Crystal & Symmetry & System & Theory & Remark & Result \\
\hline
hcp Co & P6₃/mmc & (101̄0) surface plane, 13.0 Å film & PW91 & - & density of electronic states g(E) within roughly 0.2 eV on either side of the Fermi level 0.938 states/eV per atom; spin polarisation near the Fermi level -66.08 %; max. atomic spin moment ms 1.841 Bohr magnetons \\
AuCuSn2 & P-3m1 & - & GGA-PBE & - & density of electronic states g(E) within roughly 0.2 eV on either side of the Fermi level 0.340 states/eV per atom; avg. Fermi velocity vF 11.04 10⁵ m/s \\
ZrTi₂N₃ & I4/mmm & - & GGA-PBE & - & density of electronic states g(E) within roughly 0.2 eV on either side of the Fermi level 0.371 states/eV per atom \\
AgAu₂ & Immm & (0 1 0) surface plane, 6.1 Å film & GGA-PBEsol & - & density of electronic states g(E) within roughly 0.2 eV on either side of the Fermi level 0.296 states/eV per atom \\
orthorhombic PtGe & - & (0 0 1) surface plane, 6.1 Å film & DFT-LDA & - & density of electronic states g(E) within roughly 0.2 eV on either side of the Fermi level 0.435 states/eV per atom \\
WMo2Ge4Si2 & C2/m & (001) surface, 18.7 Å film & GGA-PBEsol & - & density of electronic states g(E) within roughly 0.2 eV on either side of the Fermi level 0.363 states/eV per atom \\
D023 HfAl₃ & - & (1 0 0) surface plane, 7.9 Å film & DFT-LDA & - & density of electronic states g(E) within roughly 0.2 eV on either side of the Fermi level 0.511 states/eV per atom \\
Ni2GeSi & P21/m & (001) surface, 17.0 Å film & DFT-LDA & - & density of electronic states g(E) within roughly 0.2 eV on either side of the Fermi level 0.350 states/eV per atom \\
AuAg & R3̄m & (112̄0) surface plane, 7.3 Å film & PW91 & doubtful & density of electronic states g(E) within roughly 0.2 eV on either side of the Fermi level 0.361 states/eV per atom \\
ZrSi2 & Cmcm & (001) surface, 3.7 Å film & GGA-PBE & doubtful & density of electronic states g(E) within roughly 0.2 eV on either side of the Fermi level 0.577 states/eV per atom \\
WGeSi & - & (100)-oriented slab, about 8 Å thick & GGA-PBEsol & - & density of electronic states g(E) within roughly 0.2 eV on either side of the Fermi level 0.556 states/eV per atom \\
TiGeSi & C2/c & - & r2SCAN+rVV10 & - & density of electronic states g(E) within roughly 0.2 eV on either side of the Fermi level 0.331 states/eV per atom \\
SiC & P6₃/mmc & - & r2SCAN+rVV10 & - & density of electronic states g(E) within roughly 0.2 eV on either side of the Fermi level 0.087 states/eV per atom \\
rock salt HfN & - & (0 0 1) surface plane, 9.0 Å film & GGA-PBE & - & density of electronic states g(E) within roughly 0.2 eV on either side of the Fermi level 0.438 states/eV per atom \\
FeCu₄Al₅ & P4/mmm & (1 0 1) surface plane, 11.5 Å film & r²SCAN & doubtful & density of electronic states g(E) within roughly 0.2 eV on either side of the Fermi level 0.345 states/eV per atom \\
LaAlGe & - & (110) film, about 8 Å thick, with Sn for the outermost Al & DFT-LDA & - & density of electronic states g(E) within roughly 0.2 eV on either side of the Fermi level 0.454 states/eV per atom \\
fluorite-type PtAl₂ & Fm3̄m & - & GGA-PBE & - & density of electronic states g(E) within roughly 0.2 eV on either side of the Fermi level 0.398 states/eV per atom; avg. Fermi velocity vF 9.858 10⁵ m/s \\
Al2Cu & - & (100) film, about 13 Å thick, with Ru for the outermost Cu & GGA-PBE & doubtful & density of electronic states g(E) within roughly 0.2 eV on either side of the Fermi level 0.541 states/eV per atom \\
FeB-type TiSi & - & (1 0 0) surface plane, 6.5 Å film & GGA-PBEsol & doubtful & density of electronic states g(E) within roughly 0.2 eV on either side of the Fermi level 0.553 states/eV per atom \\
rock salt AlAs & - & - & PBEsol+SOC & - & density of electronic states g(E) within roughly 0.2 eV on either side of the Fermi level 0.393 states/eV per atom; avg. Fermi velocity vF 7.374 10⁵ m/s \\
CaF2-type FeSi₂ & - & - & WC & - & density of electronic states g(E) within roughly 0.2 eV on either side of the Fermi level 0.886 states/eV per atom; avg. Fermi velocity vF 4.057 10⁵ m/s; max. atomic spin moment ms 0.000 Bohr magnetons \\
Ti₂Ag & I4/mmm & (0 0 1) surface plane, 17.9 Å film & GGA-PBE & - & density of electronic states g(E) within roughly 0.2 eV on either side of the Fermi level 1.348 states/eV per atom \\
PtAgCuZn & Pmm2 & (1 1 0) surface plane, 6.7 Å film & optB86b-vdW & - & density of electronic states g(E) within roughly 0.2 eV on either side of the Fermi level 0.431 states/eV per atom \\
Li₂CuO₂ & Immm & (0 1 0) surface plane, 3.7 Å film & GGA-PBE & - & density of electronic states g(E) within roughly 0.2 eV on either side of the Fermi level 0.701 states/eV per atom \\
FeCo₂ & P3̄m1 & (112̄0) surface plane, 4.9 Å film & GGA-PBEsol & doubtful & density of electronic states g(E) within roughly 0.2 eV on either side of the Fermi level 1.132 states/eV per atom; spin polarisation near the Fermi level -68.73 % \\
HfCoIrSi₂ & Cmme & - & r²SCAN & - & density of electronic states g(E) within roughly 0.2 eV on either side of the Fermi level 0.339 states/eV per atom; spin polarisation near the Fermi level -0.55 %; max. atomic spin moment ms 0.464 Bohr magnetons \\
PdNiSi₂ & - & (010)-oriented slab, about 11 Å thick (on the ordered crystal's own axes), with Sn for the outermost Si & RPBE & - & density of electronic states g(E) within roughly 0.2 eV on either side of the Fermi level 0.426 states/eV per atom \\
NbHfSe₂Te₂ & P2/m & - & GGA-PBE & - & density of electronic states g(E) within roughly 0.2 eV on either side of the Fermi level 0.550 states/eV per atom \\
W & Im3̄m & (1 1 0) surface plane, 8.9 Å film & r²SCAN & - & density of electronic states g(E) within roughly 0.2 eV on either side of the Fermi level 0.654 states/eV per atom \\
Au₃Mg₂ & P3̄m1 & - & r²SCAN & - & density of electronic states g(E) within roughly 0.2 eV on either side of the Fermi level 0.322 states/eV per atom \\
PdNi₂ & P3̄m1 & (112̄0) surface plane, 3.9 Å film & GGA-PBEsol & doubtful & density of electronic states g(E) within roughly 0.2 eV on either side of the Fermi level 1.787 states/eV per atom \\
B2 CoAl & - & (1 1 0) surface plane, 6.0 Å film & GGA-PBE & - & density of electronic states g(E) within roughly 0.2 eV on either side of the Fermi level 0.871 states/eV per atom \\